Calculated properties

pentatitanium trisilicide in P6_3/mcm, Cr-on-Si substitution (Cr_Si) by optB86b-vdW on r2SCAN geometries (remark: not checked against measurements) -> Cr impurity formation energy, referenced to bulk Cr and bulk Si 3.00 eV
Na2Si2O5 (amorphous), one H2 molecule, lowest-energy interstitial site of one cell, centre 2.38 Å from the nearest pristine host atom, shortest contact with the host H···O 2.15 Å by r2SCAN+rVV10 (remark: not checked against measurements; a learned potential made the glass) -> ΔE_sol (free gas → dissolved state, negative if exothermic) -0.17 eV, vibrational zero-point contribution to the solution energy E_sol 0.13 eV
ZrSiO4 (amorphous), one Ne atom, lowest-energy interstitial site of one cell, centre 2.82 Å from the nearest pristine host atom, shortest contact with the host Ne···O 2.83 Å by r2SCAN+rVV10 (remark: not checked against measurements; a learned potential made the glass) -> ΔE_sol (free gas → dissolved state, negative if exothermic) -0.16 eV, vibrational zero-point contribution to the solution energy E_sol 0.01 eV
zirconium in P6_3/mmc, Mn substitutional (Mn_Zr) by RPBE on r2SCAN geometries (remark: not checked against measurements) -> dissolution energy of Mn, referenced to bulk Mn 0.46 eV
TaB2 in P6/mmm, interstitial Rh by PBEsol on r2SCAN geometries (remark: not checked against measurements; it pushes an atom of B off its site) -> dissolution energy of Rh, referenced to bulk Rh 5.83 eV
gold interstitial in amorphous Al2O3, q = +1, EF = Eg/2 above the VBM, average of the lowest-energy sites of all cells by DD-PBE0 on r2SCAN geometries (remark: not checked against measurements; a learned potential made the glass) -> solution energy with a gas-phase Au atom as reference -0.64 eV
TiAlN2 in I41/amd, Br trapped at a vacancy of Al, Br next to 6 N and 3 Ti and 1 Al, one Ti atom moved from its own site to a site of Al, including the vacancy's formation, Br taken from HBr with release of H2, removed Al referred to the pure element by r2SCAN+rVV10 on rescaled r2SCAN geometries (remark: not checked against measurements) -> heat of solution without zero-point correction 9.23 eV, energy of solution corrected for zero-point vibrations using r2SCAN frequencies 9.25 eV
titanium disilicide in Cmcm, Os-on-Ti substitution (Os_Ti), Δμi ≤ 0 and vacancy E_f ≥ 0 as the only bounds on the rich limits, no limits from other compounds by r2SCAN meta-GGA (remark: not checked against measurements) -> solution energy of Os under Ti-rich conditions, relative to bulk Os 2.58 eV, solution energy of Os under Si-rich conditions, relative to bulk Os 1.17 eV
dinickel silicide in Pnma, interstitial Cl atom (Cl_i), Cl incorporated from HCl with loss of H2, at its preferred site coordinated to 4 Ni and 2 Si by PBEsol on rescaled r2SCAN geometries (remark: not checked against measurements; the small cell strains the interstitial, raising its energy) -> heat of solution without zero-point correction 6.62 eV, energy of solution corrected for zero-point vibrations using r2SCAN frequencies 6.62 eV
ditungsten nitride in I4_1/amd, interstitial Co atom (Co_i) by RPBE on r2SCAN geometries (remark: not checked against measurements; the host's order may not be its lowest; a lower, disordered structure isn't counted) -> dissolution energy of Co, referenced to bulk Co 3.09 eV
ZrSi2 in Cmcm, interstitial Ti by RPBE on r2SCAN geometries (remark: not checked against measurements) -> dissolution energy of Ti, referenced to bulk Ti 1.64 eV
MoN in Pnma, interstitial Pd by RPBE on r2SCAN geometries (remark: not checked against measurements; the perfect host can distort, which makes this less sure; it pushes an atom of N off its site) -> dissolution energy of Pd, referenced to bulk Pd 7.29 eV
RuTi in Pm-3m, Be-on-Ru substitution (Be_Ru), Δμi ≤ 0 and vacancy E_f ≥ 0 as the only bounds on the rich limits, no limits from other compounds by optB86b-vdW on r2SCAN geometries (remark: not checked against measurements) -> solution energy of Be under Ru-rich conditions, relative to bulk Be 1.48 eV, solution energy of Be under Ti-rich conditions, relative to bulk Be -0.04 eV
antimony interstitial in amorphous Mo2C, largest-void insertion with ionic relaxation, mean of the per-site values by PBEsol on r2SCAN geometries (remark: not checked against measurements; a learned potential made the glass) -> dissolution energy relative to bulk Sb 1.37 eV
Nb4N3 in I4/mmm, Os-on-Nb substitution (Os_Nb), lowest of the nonequivalent sites, elemental-reference or zero-vacancy-energy bounds for the rich limits, equilibrium with other compounds disregarded by optB86b-vdW on r2SCAN geometries (remark: not checked against measurements) -> solution energy of Os under Nb-rich conditions, relative to bulk Os 2.90 eV, solution energy of Os under N-rich conditions, relative to bulk Os 0.89 eV
niobium trialuminide in I4/mmm, Ti-on-Nb substitution (Ti_Nb), Δμi ≤ 0 and vacancy E_f ≥ 0 as the only bounds on the rich limits, no limits from other compounds by optB86b-vdW on r2SCAN geometries (remark: not checked against measurements) -> solution energy of Ti under Nb-rich conditions, relative to bulk Ti 0.12 eV, solution energy of Ti under Al-rich conditions, relative to bulk Ti -1.56 eV
TiC in Fm-3m, Ga on Ti's site by RPBE on r2SCAN geometries (remark: not checked against measurements) -> Ga impurity formation energy, referenced to bulk Ga and bulk Ti 5.44 eV
Ir in Fm-3m, Sb on Ir's site by optB86b-vdW on r2SCAN geometries (remark: not checked against measurements) -> dissolution energy of Sb, referenced to bulk Sb 1.22 eV
Ru2Al3 in I4/mmm, Mo-on-Al substitution (Mo_Al), lowest of the nonequivalent sites, elemental-reference or zero-vacancy-energy bounds for the rich limits, equilibrium with other compounds disregarded by PBEsol on r2SCAN geometries (remark: not checked against measurements) -> solution energy of Mo under Ru-rich conditions, relative to bulk Mo 0.05 eV, solution energy of Mo under Al-rich conditions, relative to bulk Mo 1.17 eV
amorphous Sc2O3, one Kr atom, at one cell's lowest site, centred 2.29 Å from the nearest atom of the undisturbed glass, closest contact Kr to Sc 2.64 Å by r2SCAN+rVV10 (remark: not checked against measurements; a learned potential made the glass; bonds of the glass change) -> ΔE_sol (free gas → dissolved state, negative if exothermic) 2.23 eV, vibrational zero-point contribution to the solution energy E_sol 0.03 eV
Ti2AlC in P6_3/mmc, Zn-on-Al substitution (Zn_Al) by PBEsol on r2SCAN geometries (remark: not checked against measurements) -> Zn impurity formation energy, referenced to bulk Zn and bulk Al 0.72 eV
Ta5N6 in P6_3/mcm, Co-on-N substitution (Co_N) by optB86b-vdW on r2SCAN geometries (remark: not checked against measurements) -> heat of solution of cobalt (references: bulk Co, N2) 3.42 eV
iridium monosilicide in Pnma, bound Ar–vacancy pair, with the vacancy on the Ir site,, Ar at Ir vacancy, 1 Ir and 5 Si neighbours, host Si displaced off lattice sites, vacancy formation included, Ar gas and elemental Ir references by r2SCAN+rVV10 on rescaled r2SCAN geometries (remark: not checked against measurements) -> heat of solution without zero-point correction 7.67 eV, energy of solution corrected for zero-point vibrations using r2SCAN frequencies 7.72 eV
diniobium nitride in P-31m, Sb-on-N substitution (Sb_N), lowest of the nonequivalent sites, elemental-reference or zero-vacancy-energy bounds for the rich limits, equilibrium with other compounds disregarded by RPBE on r2SCAN geometries (remark: not checked against measurements) -> solution energy of Sb under Nb-rich conditions, relative to bulk Sb 5.60 eV, solution energy of Sb under N-rich conditions, relative to bulk Sb 8.03 eV